1. NiAs-type MoN (P6₃/mmc): WC density of states within about 0.2 eV of the Fermi level 0.454 states/eV per atom, mean Fermi velocity 7.094 10⁵ m/s
2. TiWZn6 (P4/mmm), +2% biaxial strain in the (001) plane: PBE density of states within about 0.2 eV of the Fermi level 0.368 states/eV per atom
3. CrMnTa₂W₂ (C2/m): r²SCAN density of states within about 0.2 eV of the Fermi level 0.706 states/eV per atom, spin polarisation near the Fermi level 42.43 %, largest spin moment on one atom 2.547 μB
4. antiperovskite La3InN (Pm-3m), +2.4% biaxial strain in the (001) plane: WC density of states within about 0.2 eV of the Fermi level 0.530 states/eV per atom
5. Co₂GePd₂Si₅ (P4mm), constrained to the Co₂AgPd₂Si₅ lattice: WC density of states within about 0.2 eV of the Fermi level 0.604 states/eV per atom
6. Au₂Mn (I4/mmm), at 5 GPa: LDA density of states within about 0.2 eV of the Fermi level 0.336 states/eV per atom, mean Fermi velocity 7.577 10⁵ m/s, spin polarisation near the Fermi level -4.14 %, largest spin moment on one atom 3.754 μB [lab value: Au2Mn (CaC2 type, I4/mmm) at ambient pressure: ordered moment = 3 μB (for Mn)]
7. Ag₃Co₂Cu (P2/m): PBEsol density of states within about 0.2 eV of the Fermi level 0.919 states/eV per atom, spin polarisation near the Fermi level -67.16 %, largest spin moment on one atom 1.720 μB
8. N₄Ti₂VZr (P2/m), +2% equibiaxial strain in (010): PBE density of states within about 0.2 eV of the Fermi level 0.402 states/eV per atom, spin polarisation near the Fermi level -6.95 %, largest spin moment on one atom 1.439 μB
9. MgNiZn (Imma), at 9 GPa: PBE density of states within about 0.2 eV of the Fermi level 0.415 states/eV per atom
10. AlBi₂MnO₆ (Amm2): r²SCAN (remark: doubtful) density of states within about 0.2 eV of the Fermi level 0.079 states/eV per atom, spin polarisation near the Fermi level 99.85 %
11. AuBi₈Pd (C222), -2% equibiaxial strain in (100): TPSS density of states within about 0.2 eV of the Fermi level 0.584 states/eV per atom
12. CPbSi₃ (C2/m): PBEsol (remark: doubtful) density of states within about 0.2 eV of the Fermi level 0.222 states/eV per atom